Calculated properties

Formula & Space group & Theory & Density [g/cc] & Mean nearest-neighbour (NN) spacing [Å] & a-axis length [Å] & Unit-cell parameter c [Å] & Average nearest-neighbor distance at the 8-coordinate Hg site [Å] \\
\hline
tetragonal Sc$_3$HgGa$_2$ & #123 & r²SCAN & 6.715 & 2.915 & 3.341 & 10.52 & 3.029 \\